First-principles data

* surface-bound Hf(N(CH3)2) on HfN (100), Hf/N-terminated: rev-vdW-DF2 (remark: the program warned about an electronic state) shortest bond from adsorbate Hf to surface N 2.08 Å, shortest bond from adsorbate Hf to surface Hf 3.05 Å, shortest bond from adsorbate N to surface Hf 2.34 Å, Hf-N bond length within the adsorbate 2.19 Å, C-N bond length within the adsorbate 1.47 Å
* InGaZnO4 (amorphous, low density, 5.53 g/cm³), O atom (bonded to 2 In and 2 Zn at 1.99 to 2.13 Å), quenched, defect-free, sample ID 1: HSE06 on r2SCAN geometries (remark: such values missed their lab check; a learned potential made the glass) quadrupole coupling C_Q of ¹⁷O 2.52 MHz
* (10-14) CoCl2, reaction Co* + 2 Cl* + 2 Hhfac(g) → Co vacancy + Co(hfac)2(g) + 2 HCl(g) at a top Co atom (originally bonded to 5 Cl), surface unit cell of 1.49 nm²: ωB97M-V//r2SCAN+rVV10 (remark: r2SCAN+rVV10 missed its lab check on which materials etch; another spin state is close in energy) overall reaction energy per atom removed 2.37 eV
* amorphous multicomponent oxide with In, Ga and Zn cations in a mole ratio of 1:4:1, Ga atom (bonded to 4 O; 3.23 Å from the defect) at interstitial H (charge -1; as H on metal; nearest metals Ga at 1.6 Å, Ga at 2.2 Å, Ga at 3.2 Å, Ga at 3.3 Å and In at 3.4 Å): DFT (r2SCAN) (remark: not checked against measurements; a learned potential made the glass; usually not the lowest form at this charge; includes a lasting rearrangement of the glass; without the cell's charged background, about 0.2 eV higher per unit of positive charge; with the core hole its sign may differ) initial-state Ga 1s binding-energy shift (relative to its element's mean in the defect-free film) 0.47 eV, initial-state Ga 1s binding-energy shift (relative to the same atom without the defect) 0.27 eV
* densified amorphous SiO2, reaction Si-O + HF → Si-F + H-O of one molecule with one Si-O bond, at one 1.64 Å bond picked for a low product, with the attacked Si bonded to 4 O, and the leaving O to 2 Si at an angle of 123° to the bond: r2SCAN+rVV10 (remark: the glass is a bond-switching model; a higher saddle may lie on the way) zero-point correction to the transition-state energy (relative to the free gas and the empty glass) -0.01 eV
* hydrogenated a-SiCN containing 39 atom % H (Si36N22C28H54 supercell), one triplet O2 molecule, at the bottleneck of one simulation cell, centered 2.04 Å from the nearest atom of the unperturbed glass, shortest guest–host contact O···H 2.20 Å: r2SCAN on r2SCAN+rVV10 geometries (remark: not checked against measurements; the glass is a bond-switching model; the search can miss sites where the gas takes an electron or reacts) barrier to permeation (highest point of the easiest path through the glass, relative to the free gas) 0.42 eV, barrier to diffusion (highest point of the easiest path through the glass, relative to the lowest site) 0.44 eV
* dissociative electron ionisation of an isolated AsI3 molecule giving neutral AsI2, I⁺ and 2 outgoing electrons: CCSD(T)//ωB97X-D3(BJ) (remark: not checked against measurements) thermochemical threshold energy at 0 K 12.04 eV
* NH3* + F* → NH2* + HF* step on the (111) surface of Rh: rev-vdW-DF2 (remark: this method missed its lab check; a lower minimum lies just before the saddle) activation barrier from the separately adsorbed reactants 0.67 eV
* the aqueous cleavage of the Si-O bond of SiF2-O in the ring SiF2O(SiH2O)4 (a cluster model of SiO2) by water, 3 further explicit waters, in pure water, associative path: LC-ωPBE-D3(BJ)/SMD//B3LYP-D4 (remark: this method missed its lab check) Gibbs energy of the reactant complex relative to the separated reactants (25 °C) 23.4 kJ/mol, Gibbs energy of the first transition state relative to the separated reactants (Si-O forms, 25 °C) 38.7 kJ/mol, Gibbs energy of the first intermediate relative to the separated reactants (adduct, 25 °C) 18.9 kJ/mol, Gibbs energy of the second intermediate relative to the separated reactants (adduct, 25 °C) 30.5 kJ/mol, Gibbs energy of the third intermediate relative to the separated reactants (adduct, 25 °C) 37.0 kJ/mol, Gibbs energy of the product complex relative to the separated reactants (25 °C) 25.5 kJ/mol
* wurtzite AlN doped with 33.3% In on the cation sites, (0001)-oriented film at 0% biaxial strain, single Al32In16N48 special quasirandom structure: DFT (r2SCAN) (remark: not checked against measurements) lattice constant a 3.247 Å, lattice constant c 5.234 Å
* alpha-alumina (space group R-3c, rhombohedral), Ca_Al center, spin state with total moment 3 μB for defect charge +2 and 2 μB for defect charge +1: DFT (r2SCAN) (remark: the spin is unsure; one charge would lose its carrier to a band) mass-weighted displacement ΔQ between the charge states (+2/+1) 1.14 amu^½ Å, largest displacement of an atom between the charge states (+2/+1) 0.10 Å
* solid Rh(C8H12)(C9H7) (C8H12 has SMILES CC1=C(C)C(C)=C1C, C9H7 has SMILES c1cc[c-]2cccc2c1), molecular crystal, space group P21, 2 formula units per primitive cell, hypothetical packing copied from the Co analogue: rev-vdW-DF2 (remark: this method missed its lab check on differences between like compounds) change in zero-point energy on sublimation -3.9 kJ/mol
* europium-doped Hf0.5Zr0.5O2 in the polar Pca2_1 phase, Eu on 6.25% of cation sites with compensating V_O on 1.56% of O sites, relaxed lattice parameters and positions (zero stress), one Hf15Zr15Eu2O63 SQS, no configurational averaging: r2SCAN+rVV10 mean Bader charge of Eu 2.20 e, mean Bader charge of Hf 2.73 e, mean Bader charge of Zr 2.68 e, mean Bader charge of O -1.36 e
* free-standing Hf0.5Zr0.5O2 slab (parent phase: monoclinic P21/c, orientation: (111), cation layers: 5), interleaved Hf and Zr planes, top and bottom surfaces each with 1 HCl adsorbed per 49 Å² cell: r2SCAN+rVV10 (remark: not checked against measurements) surface stress along the cell's 7.29 Å edge (positive if tensile) 4.13 N/m, surface stress perpendicular to the cell's 7.29 Å edge (positive if tensile) 0.84 N/m, magnitude of the shear surface stress along the cell's 7.29 Å edge 1.02 N/m
* reaction Mo((CH3)3CNH)N* + H* → MoN* + (CH3)3CNH2* on Mo/N-terminated β-Mo2N(001): RPBE//rev-vdW-DF2 (remark: the saddle is only one stage's, and another may be higher; DFT didn't follow the whole path) activation barrier from the separately adsorbed reactants 1.87 eV
* amorphous In-Ga-Zn oxide (In:Ga:Zn = 1:1:2), O atom (bonded to 1 In and 3 Zn; 3.03 Å from the defect) at an O vacancy (charge +2; the missing O was bonded to 1 In and 2 Ga; nearest metals In at 2.2 Å, Ga at 3.0 Å, Ga at 3.0 Å, Zn at 3.1 Å and Ga at 3.4 Å): HSE06 on r2SCAN geometries (remark: such values missed their lab check; a learned potential made the glass) quadrupole coupling C_Q of ¹⁷O -1.71 MHz